clean TiN(100), N atom (bonded to N, and to Ti of the surface) of intact adsorbed N2, 0.86 nm⁻² coverage / r²SCAN ΔSCF on r²SCAN+rVV10 geometries (remark: its lab check passed, but had no case like this) / core-level N 1s binding energy (from the Fermi level, calibrated to one measured line): 400.23 eV / core-level N 1s binding-energy shift (relative to the substrate's own line): 3.01 eV / initial-state part of the N 1s shift (relative to the substrate's own line): 3.26 eV / final-state (screening) part of the N 1s shift (relative to the substrate's own line): -0.25 eV
hydroxylated α-Al2O3 (0001) facet with bridge-bonded OH at a surface concentration of 15.3/nm², F atom (bonded to B; accepting 2 H bonds from O; one of 3 alike) of intact adsorbed BF3, 0.73 nm⁻² coverage / PBEsol ΔSCF on r²SCAN+rVV10 geometries (remark: not checked against measurements) / core-level F 1s binding-energy shift (relative to F bonded to B in gaseous BF3): -4.21 eV
beta-Si3N4 (P63/m), Va_{Si}–O_{i}, charge -3, spin 1/2, about Cs symmetry, nucleus: N with 1 O at 1.33 Å and 2 Si at 1.75 Å, 1.33 Å from the atom with the most spin / PBEsol on HSE06 geometries / isotropic ¹⁴N hyperfine coupling a: 17.3 MHz / axial ¹⁴N hyperfine coupling b (A∥ = a + 2b): 13.4 MHz / quadrupole coupling eQVzz/h of ¹⁴N: 3.77 MHz / net spin on the atom (in its Voronoi cell): 0.264 electrons
a-InGaZnO4 (low density, 5.53 g/cc), O atom (bonded to 1 Ga and 2 Zn at 1.84 to 1.97 Å), sample 5, generated by quenching, no defect introduced / r²SCAN with semicore states (remark: such values missed their lab check; a learned potential made the glass) / quadrupole coupling C_Q of ¹⁷O: 4.47 MHz
Σ3 [1-10] (110)_1/(114)_2 asymmetric tilt boundary in a bcc Fe bicrystal / r2SCAN (remark: this method missed its lab check; r2SCAN probably overstates its magnetism; a lower structure may exist) / grain boundary energy: 1.132 J/m² / excess volume per area: 0.19 Å
complex of hydrogen with silicon-site nitrogen close to where Al2O3 meets (001)-oriented Si, 3.5 Å deep in Si, interface 1, top Al2O3/Si(001) interface / r2SCAN (remark: one site in one model; shallow levels aren't counted; the passivant doesn't stay bonded at the defect) / stable charge across the gap of Si: 0.00 e
amorphous In-Ga oxide (In:Ga = 1:5), Ga atom (bonded to 4 O; 1.62 Å from the defect) at an O vacancy holding one H (charge -1; as H on metal; the missing O was bonded to 3 Ga; nearest metals Ga at 1.6 Å, In at 1.8 Å, Ga at 2.1 Å, Ga at 3.1 Å and Ga at 3.4 Å) / r2SCAN (remark: such values missed their lab check; a learned potential made the glass; metals trap two of the electrons, and in HSE06 such forms are almost never as stable as charge +1) / quadrupole coupling C_Q of ⁷¹Ga: -21.2 MHz / field-gradient asymmetry η: 0.56
wurtzite polymorph of Al0.83Sc0.17N with 2.08 vacancies per 100 cation sites charge-balanced by 2.08 vacancies per 100 N sites, fully relaxed Al39Sc8N47 supercell, one special quasi-random structure / PBEsol / lattice constant a: 3.193 Å / lattice constant c: 4.995 Å
gaseous bis(hexafluoroacetylacetonato)palladium (Pd(hfac)2), Pd atom (bonded to 4 O), isolated gas-phase molecule / r²SCAN ΔSCF on r²SCAN+rVV10 geometries (remark: its lab check passed, but lacked some of these elements; its calibration, in a metal, may not carry over; functionals disagree widely; less sure for a transition metal in a compound) / core-level Pd 3d5/2 binding energy (from the vacuum level, calibrated to one measured line): 345.05 eV
hydroxylated α-cristobalite SiO2(101) (single silanols, 4.9 OH/nm²), N atom (in Br2H2HfN; bonded to 2 H and Hf; accepting an H bond from O) of the adsorbed product of the step O-HfBr3* + NH3 → O-HfBr2(NH2)* + HBr (earlier: HfBr4 binds at O-H and loses Br as HBr), 0.61 nm⁻² coverage / HSE06 ΔSCF on r²SCAN+rVV10 geometries (remark: its lab check passed, but had no case like this; the product may have lower forms) / core-level N 1s binding energy (from the vacuum level of the adsorbate-free surface, calibrated to one measured line): 403.93 eV
clean molybdenum (110) surface, reaction [C5H7O2]* + Mo(MeCp)(CO)2(NO) → [C5H7O2]Mo(MeCp)(CO)(NO)* + CO (Mo(MeCp)(CO)2(NO) = dicarbonyl(methylcyclopentadienyl)(nitrosyl)molybdenum) at a full inhibitor layer of acetylacetone (enol) (bound by Hacac → C5H7O2* + ½ H2; 3.3 per nm²), A = 1.54 nm² per cell / rev-vdW-DF2//r²SCAN+rVV10 (remark: not checked against measurements; an unconfirmed saddle) / transition-state energy (relative to the separated reactants): 2.13 eV / activation barrier (from the adsorbed state): 2.67 eV
breakup of surface-bound CH3CH2CH2 into surface-bound CH3CH2CH and H fragments on (021)-oriented, Si-terminated C49 TiSi2 (crystal axes chosen so that a < c < b) / RPBE//rev-vdW-DF2 / activation barrier from the adsorbed reactant: 1.06 eV